Calculated properties

Crystal & Case & Functional & Remark & Initial-state Zn 1s binding-energy shift (relative to its element's mean in the defect-free film) [eV] & Initial-state Zn 1s binding-energy shift (relative to the same atom without the defect) [eV] \\
\hline
amorphous indium zinc oxide with an atomic In:Zn ratio of 1:5 & Zn atom (bonded to 4 O; 3.19 Å from the defect) at an O vacancy (charge 0; the missing O was bonded to 4 Zn; nearest metals Zn at 1.7 Å, Zn at 1.8 Å, Zn at 1.9 Å, Zn at 2.1 Å and Zn at 3.2 Å) & r2SCAN meta-GGA & not checked against measurements; a learned potential made the glass; it may ionize in a larger cell; with the core hole its sign may differ & -0.01 & 0.06 \\
a-InGaZnO (In:Ga:Zn = 5:1:6) & Zn atom (bonded to 5 O; 2.40 Å from the defect) at an O vacancy (charge +2; the missing O was bonded to 2 In and 2 Zn; nearest metals Zn at 2.1 Å, In at 2.2 Å, In at 2.3 Å, Zn at 2.4 Å and Zn at 3.2 Å) & r2SCAN meta-GGA & not checked against measurements; a learned potential made the glass; without the cell's charged background, about 0.2 eV higher per unit of positive charge; with the core hole its sign may differ & 0.27 & 0.13 \\
a-InGaZnO (In:Ga:Zn = 1:1:2) & Zn atom (bonded to 4 O; 3.09 Å from the defect) at an O vacancy holding one H (charge +1; as H on metal; the missing O was bonded to 2 Ga and 1 Zn; nearest metals Ga at 1.8 Å, Zn at 2.2 Å, Ga at 2.9 Å, Zn at 3.1 Å and Zn at 3.2 Å) & r2SCAN meta-GGA & not checked against measurements; a learned potential made the glass; includes a lasting rearrangement of the glass; without the cell's charged background, about 0.2 eV higher per unit of positive charge; with the core hole its sign may differ & -0.01 & 0.11 \\
a-InGaZnO (In:Ga:Zn = 3:1:1) & Zn atom (bonded to 4 O; 3.99 Å from the defect) at an O vacancy (charge +2; the missing O was bonded to 1 In and 2 Ga; nearest metals Ga at 2.1 Å, Ga at 2.2 Å, In at 2.8 Å, In at 3.4 Å and In at 3.5 Å) & r2SCAN meta-GGA & not checked against measurements; a learned potential made the glass; without the cell's charged background, about 0.2 eV higher per unit of positive charge; with the core hole its sign may differ & -0.15 & 0.21 \\
a-InGaZnO (In:Ga:Zn = 2:1:3) & Zn atom (bonded to 4 O; 3.79 Å from the defect) at an O vacancy (charge +2; the missing O was bonded to 3 In and 1 Zn; nearest metals In at 2.3 Å, In at 2.3 Å, In at 2.4 Å, Zn at 2.8 Å and Zn at 3.3 Å) & r2SCAN meta-GGA & not checked against measurements; a learned potential made the glass; without the cell's charged background, about 0.2 eV higher per unit of positive charge; with the core hole its sign may differ & 0.62 & 0.36 \\
amorphous In-Zn oxide (In:Zn = 1:3) & Zn atom (with a share of the trapped electrons; neighbours O at 1.98, 2.06 and 2.07 Å; nearest metal Zn at 2.45 Å; 1.9 Å from the defect) at an O vacancy (charge 0; the missing O was bonded to 1 In and 3 Zn; nearest metals Zn at 1.8 Å, Zn at 1.9 Å, In at 2.2 Å, Zn at 2.8 Å and Zn at 3.4 Å) & r2SCAN meta-GGA & not checked against measurements; a learned potential made the glass; with the core hole its sign may differ & 1.00 & 0.48 \\
a-InGaZnO (In:Ga:Zn = 1:1:4) & Zn atom (with a share of the trapped electrons; neighbours O at 2.03, 2.06 and 2.06 Å; nearest metal Zn at 2.45 Å; 2.31 Å from the defect) at interstitial H (charge -1; as a hydroxyl; nearest metals Zn at 2.3 Å, Zn at 2.5 Å, Zn at 2.5 Å, Zn at 2.6 Å and Zn at 2.9 Å) & r2SCAN meta-GGA & not checked against measurements; a learned potential made the glass; metals trap two of the electrons, and in HSE06 such forms are almost never as stable as charge +1; includes a lasting rearrangement of the glass; without the cell's charged background, about 0.2 eV higher per unit of positive charge; with the core hole its sign may differ & 0.94 & 0.98 \\
amorphous gallium zinc oxide with an atomic Ga:Zn ratio of 5:1 & Zn atom (bonded to 4 O; 2.87 Å from the defect) at interstitial H (charge +1; as a hydroxyl; nearest metals Ga at 2.4 Å, Ga at 2.4 Å, Ga at 2.8 Å, Zn at 2.9 Å and Ga at 3.0 Å) & r2SCAN meta-GGA & not checked against measurements; a learned potential made the glass; without the cell's charged background, about 0.2 eV higher per unit of positive charge; with the core hole its sign may differ & 0.15 & 0.18 \\
amorphous gallium zinc oxide with an atomic Ga:Zn ratio of 1:5 & Zn atom (bonded to 4 O; 3.31 Å from the defect) at interstitial H (charge -1; as H on metal; nearest metals Zn at 1.6 Å, Ga at 2.6 Å, Zn at 2.7 Å, Zn at 3.0 Å and Ga at 3.0 Å) & r2SCAN meta-GGA & not checked against measurements; a learned potential made the glass; usually not the lowest form at this charge; includes a lasting rearrangement of the glass; without the cell's charged background, about 0.2 eV higher per unit of positive charge; with the core hole its sign may differ & 0.17 & 0.11 \\
amorphous In-Ga-Zn oxide (In:Ga:Zn = 2:1:2) & Zn atom (with a share of the trapped electrons; neighbours O at 2.05, 2.07 and 2.13 Å; nearest metal Ga at 2.46 Å; 1.16 Å from the defect) at an O vacancy (charge 0; the missing O was bonded to 1 Ga and 3 Zn; nearest metals Zn at 1.2 Å, Ga at 1.9 Å, Zn at 2.3 Å, Zn at 2.6 Å and Zn at 3.6 Å) & r2SCAN meta-GGA & not checked against measurements; a learned potential made the glass; with the core hole its sign may differ & 0.96 & 1.19 \\
a-InGaZnO (In:Ga:Zn = 1:3:6) & Zn atom (bonded to 4 O; 3.08 Å from the defect) at an O vacancy with one H 2.3 Å away (charge -1; as H on metal; the missing O was bonded to 1 Ga and 3 Zn; the metals nearest to the vacant site are Ga at 1.5 Å, Zn at 1.7 Å, Zn at 1.7 Å, Zn at 2.6 Å and In at 3.4 Å) & r2SCAN meta-GGA & not checked against measurements; a learned potential made the glass; metals trap two of the electrons, and in HSE06 such forms are almost never as stable as charge +1; without the cell's charged background, about 0.2 eV higher per unit of positive charge; with the core hole its sign may differ & -0.09 & 0.00 \\
a-InGaZnO (In:Ga:Zn = 3:2:1) & Zn atom (neighbours O at 1.91, 1.91 and 2.09 Å; H at 1.64 Å; nearest metal Zn at 3.05 Å; 1.64 Å from the defect) at interstitial H (charge -1; as H on metal; nearest metals Zn at 1.6 Å, In at 1.9 Å, In at 2.8 Å, Ga at 3.1 Å and In at 3.4 Å) & r2SCAN meta-GGA & not checked against measurements; a learned potential made the glass; usually not the lowest form at this charge; includes a lasting rearrangement of the glass; without the cell's charged background, about 0.2 eV higher per unit of positive charge; with the core hole its sign may differ & 0.39 & 0.72 \\